DFT results

Calculations on a neutral Rb-on-K antisite in RbKBrI [P4/mmm] (32-atom cell, from the pure elements) with PBEsol yield a formation enthalpy of 0.0 eV.

With PBE, we obtain for a neutral In vacancy in Y2ScInN4 [C2/m] (32-atom cell, from the pure elements) (remark: doubtful: it includes the strain energy of another functional's geometry) a formation enthalpy of 4.6 eV.

With MACE-MPA-0 (machine-learned potential), we obtain for a neutral B interstitial defect in MoN [P6₃/mmc] (32-atom cell, N-rich) a formation enthalpy of 4.8 eV.

With PBEsol, we obtain for a neutral Cu-site vacancy (next to 10 Au and 2 Cu) in Cu₃Au₅ [I4/mmm] (32-atom cell, Au-rich) a formation enthalpy of 0.5 eV.

With SevenNet-l3i5 (machine-learned potential), we obtain for a neutral Mg vacancy in ilmenite-type MgGeO3 [R-3] (40-atom cell, from the pure elements) a formation enthalpy of 7.9 eV.

With r²SCAN, we obtain for the neutral Si self-interstitial in ordered Ge₀.₁Si₀.₉ [Cm] (30-atom cell, Ge-rich) (remark: doubtful: it includes the strain energy of another functional's geometry) a formation enthalpy of 4.1 eV.

Calculations on a neutral O interstitial in ScGaN2 [R-3m] (28-atom cell, from the pure elements) with SCAN (remark: doubtful: it includes the strain energy of another functional's geometry) yield a formation enthalpy of 0.3 eV.

With WC, we obtain for a neutral H interstitial defect in Ge [P3̄m1] (36-atom cell, from the pure elements) (remark: doubtful: it includes the strain energy of another functional's geometry) a formation enthalpy of 1.2 eV.